First-principles data

trigonal PbMn₂F₆ (space group P3̄1m) | GGA-PBEsol (remark: doubtful) | hole effective mass (harmonic mean over directions): 2.783 mₑ
monoclinic SiF₄ (space group C2/c) | r2SCAN+D3(BJ) (remark: doubtful) | hole effective mass (harmonic mean over directions): 6.794 mₑ